Task: estimate the HSE06 on r²SCAN geometries result for an O atom (bonded to 2 In, 1 Ga and 1 Zn; 2.89 Å from the defect) at an O vacancy holding one H (charge -1; as H on metal; the missing O was bonded to 2 Ga and 1 Zn; nearest metals Ga at 1.6 Å, Zn at 1.6 Å, Ga at 1.9 Å, Zn at 3.6 Å and Ga at 3.8 Å) in InGaZnO4 with an amorphous structure (remark: such values missed their lab check; a learned potential made the glass; metals trap two of the electrons, and in HSE06 such forms are almost never as stable as charge +1; includes a lasting rearrangement of the glass).
Answer: C_Q(¹⁷O) 3.24 MHz